Simulation summary

Mg2PAs3 (Cmc21) was studied in r2SCAN meta-GGA, where its directionally averaged hole effective mass (harmonic mean) equals 0.245 m_0, its polycrystalline shear modulus in the Voigt-Reuss-Hill approximation equals 22.69 GPa, its Young's modulus (Voigt–Reuss–Hill average) equals 59.94 GPa, its Poisson's ratio ν_H in the Hill approximation equals 0.321 and its longitudinal wave speed c_L in a polycrystal equals 4.981 km/s.
Ta2Se5 (Pmmn) (-2% biaxial strain in the (001) plane) was studied in HSE06+D3 (remark: doubtful), where its directionally averaged hole effective mass (harmonic mean) equals 0.614 m_0.
Within r²SCAN+D3(BJ), ordered In₀.₇₅Ga₀.₂₅S (Cm, No. 8) ((100) plane strained biaxially by -1%) is found to have a directionally averaged hole effective mass (harmonic mean) of 0.388 m_0, a strain energy per atom of 1.835 meV/atom and an average of the two in-plane principal stresses (tension taken as positive) of -1.130 GPa.
Within rVV10, C₇H₆N₄Se₃ (P-1, No. 2) (in the unit cell of C₇H₆N₄S₃) is found to have a directionally averaged hole effective mass (harmonic mean) of 2.200 m_0.
Within r2SCAN meta-GGA, ordered GeS₀.₂Te₀.₈ (Imm2, No. 44) is found to have a directionally averaged hole effective mass (harmonic mean) of 0.150 m_0.
CuPtF₆ (P-1, No. 2) was studied in HISS (remark: doubtful), where its directionally averaged hole effective mass (harmonic mean) equals 4.250 m_0.
Within r2SCAN meta-GGA, AlB4N5 (I-4) is found to have a directionally averaged hole effective mass (harmonic mean) of 0.579 m_0.
ordered BeSn₀.₅Si₀.₅P₂ (I-4, No. 82) was studied in r2SCAN meta-GGA, where its directionally averaged hole effective mass (harmonic mean) equals 0.272 m_0.
ScBiS₃ (R3c, No. 161) was studied in r2SCAN meta-GGA (remark: doubtful: two programs disagree under PBEsol), where its directionally averaged hole effective mass (harmonic mean) equals 0.995 m_0.
RbKLiP (P2₁/m, No. 11) was studied in MVS (remark: doubtful), where its directionally averaged hole effective mass (harmonic mean) equals 5.044 m_0.
hexagonal boron nitride ((0001) plane strained biaxially by -1.5%) was studied in rev-vdW-DF2 (remark: doubtful), where its directionally averaged hole effective mass (harmonic mean) equals 0.950 m_0.
Within MVS, α-quartz silica (P3₂21, No. 154) (shear strain of +1.5% between the [0001] and [11-20] directions) (remark: doubtful) is found to have a directionally averaged hole effective mass (harmonic mean) of 3.276 m_0.
Lu₂CCl₂ (R-3m, No. 166) (-1% uniaxial strain parallel to [1-100]) was studied in rev-vdW-DF2, where its directionally averaged hole effective mass (harmonic mean) equals 0.963 m_0, its strain energy per atom equals 1.027 meV/atom and its uniaxial tensile stress (negative in compression) equals -1.506 GPa.
rhombohedral lanthanum chromite ((10-10) plane strained biaxially by +3%) was studied in DFT (PBEsol) (remark: doubtful), where its directionally averaged hole effective mass (harmonic mean) equals 5.879 m_0.
NaIrS₂ (P-3m1, No. 164) was studied in DFT (PBEsol), where its directionally averaged hole effective mass (harmonic mean) equals 0.887 m_0, its polycrystalline shear modulus in the Voigt-Reuss-Hill approximation equals 40.33 GPa, its Young's modulus (Voigt–Reuss–Hill average) equals 103.2 GPa, its elastic stiffness coefficient c11 equals 178.9 GPa and its elastic stiffness coefficient c12 equals 62.44 GPa.
NaAgO₂ (Pmmm, No. 47) was studied in LDA (VWN) (remark: doubtful: the gap is so narrow that the bands may be inverted), where its directionally averaged hole effective mass (harmonic mean) equals 1.863 m_0.